Calculated properties

Compound	Space group	Case	Method	Remark	Result	experimental value
triclinic CuPbAsO4	P-1, No. 2	-	r2SCAN meta-GGA	without LO-TO splitting	maximum zone-center phonon frequency (no LO-TO splitting) 821 cm⁻¹	-
cubic AgYScAl	F-43m, No. 216	-	rSCAN	-	ΔEf -0.40 eV per atom	-
tetragonal TaRh2Al	I4/mmm, No. 139	-	DFT (PBEsol)	-	ΔEf -0.76 eV per atom	-
cubic ScNi5	F-43m, No. 216	+1.6% biaxial strain in the (111) plane	PET-OMAD-S (machine-learned potential)	without LO-TO splitting	maximum zone-center phonon frequency (no LO-TO splitting) 399 cm⁻¹	-
AlVO4	P2/c	-	r2SCAN meta-GGA	-	volume per atom 9.1 Å³/atom	-
tetragonal yttrium oxide fluoride	P4/nmm, No. 129	-	r2SCAN meta-GGA	-	average high-frequency dielectric constant 3.207; mean long-wavelength refractive index 1.791; Δn (ne − no) -0.122	refractive index = 1.728 (tetragonal, at 589 nm, middle principal value)
rhombohedral SnTeHBr	R3m, No. 160	-	rVV10	without LO-TO splitting	maximum zone-center phonon frequency (no LO-TO splitting) 722 cm⁻¹	-
orthorhombic ordered MgNi2As0.5P1.5	Amm2, No. 38	+5.4% shear strain between [100] and [001]	MACE-MPA-0 (machine-learned potential)	without LO-TO splitting	maximum zone-center phonon frequency (no LO-TO splitting) 444 cm⁻¹	-